Computed values

We ran HSE06 on the (001) surface of triclinic BaSiTe₃ (space group P1̄) (7.9-Å-thick slab) and found that its mean distance to the nearest neighbour is 2.679 Å, its distance between the film's outermost nuclei is 6.858 Å and its shortest distance between two atoms is 2.417 Å.
We ran r²SCAN on cubic Sn₃Cr₁₂Si (space group Fm3̄) (remark: doubtful) and found that its mean distance to the nearest neighbour is 2.318 Å.
When the (100) surface of orthorhombic Al₄InP₂As₃ (space group Imm2) (4.0-Å-thick slab) is calculated with HSE06, the mean distance to the nearest neighbour is 2.363 Å, the distance between the film's outermost nuclei is 4.390 Å and the shortest distance between two atoms is 2.276 Å.
We ran r²SCAN on the (110) surface of half-Heusler IrTaGe (12.6-Å-thick slab) and found that its mean distance to the nearest neighbour is 2.541 Å, its distance between the film's outermost nuclei is 10.73 Å and its shortest distance between two atoms is 2.481 Å.
We ran r²SCAN on the (001) surface of cubic SnCr₄S₈ (space group F4̄3m) (10.0-Å-thick slab) and found that its mean distance to the nearest neighbour is 2.360 Å, its distance between the film's outermost nuclei is 7.918 Å and its shortest distance between two atoms is 2.277 Å.
We ran r²SCAN on the (100) surface of orthorhombic AlZnCa (space group Imm2) (6.8-Å-thick slab) and found that its mean distance to the nearest neighbour is 2.804 Å, its distance between the film's outermost nuclei is 4.884 Å and its shortest distance between two atoms is 2.634 Å.
We ran r²SCAN on the (11-20) surface of BaCaAs2 (space group P-6m2) (11.8 Å film) and found that its mean distance to the nearest neighbour is 2.818 Å and its distance between the film's outermost nuclei is 9.676 Å.
When a thin film exposing the (001) face of CuAu₂ (thickness ≈ 11 Å, Ag substituted for the outermost Au) is calculated with PBEsol, the mean distance to the nearest neighbour is 2.661 Å, the height between the outermost atoms is 9.253 Å and the distance from a replaced site to the nearest atom of the rest of the film is 2.655 Å.
We ran r²SCAN on the (001) surface of monoclinic Zn₆Ir₃Mg₂ (space group C2/m) (9.5-Å-thick slab) and found that its mean distance to the nearest neighbour is 2.511 Å, its distance between the film's outermost nuclei is 9.211 Å and its shortest distance between two atoms is 2.452 Å.
When the (001) surface of orthorhombic Zn₂Pd₈As (space group Immm) (13.2-Å-thick slab) is calculated with r²SCAN, the mean distance to the nearest neighbour is 2.539 Å, the distance between the film's outermost nuclei is 11.36 Å and the shortest distance between two atoms is 2.397 Å.
When the (101̄0) surface of hexagonal Bi₂SnZr₆ (space group P6̄2m) (20.0-Å-thick slab) is calculated with r²SCAN, the mean distance to the nearest neighbour is 2.933 Å, the distance between the film's outermost nuclei is 18.18 Å and the shortest distance between two atoms is 2.813 Å.
We ran r²SCAN on the (100) surface of tetragonal ZnRh₂Mg₂ (space group P4/mbm) (12.9-Å-thick slab) and found that its mean distance to the nearest neighbour is 2.540 Å, its distance between the film's outermost nuclei is 11.73 Å and its shortest distance between two atoms is 2.461 Å.
We ran r²SCAN on the (110) surface of tetragonal SnVO₄ (space group I4₁md) (4.6-Å-thick slab) and found that its mean distance to the nearest neighbour is 1.825 Å, its distance between the film's outermost nuclei is 4.266 Å and its shortest distance between two atoms is 1.729 Å.
We ran PBEsol on a (100) film of Mn2ZrGe2 (about 8 Å thick (on the ordered crystal's own axes), with Ti for the outermost Mn) and found that its mean distance to the nearest neighbour is 2.488 Å, its height between the outermost atoms is 6.334 Å and its distance from a replaced site to the nearest atom of the rest of the film is 2.494 Å.
We ran r²SCAN on the (100) surface of tetragonal NiLaSiN (space group P4/nmm) (9.5-Å-thick slab) and found that its mean distance to the nearest neighbour is 2.055 Å, its distance between the film's outermost nuclei is 7.801 Å and its shortest distance between two atoms is 1.751 Å.
When the (001) surface of tetragonal chromous bromide (CrBr₂) (space group P4₂/mnm) (5.6-Å-thick slab) is calculated with r²SCAN, the mean distance to the nearest neighbour is 2.550 Å, the distance between the film's outermost nuclei is 3.759 Å and the shortest distance between two atoms is 2.508 Å.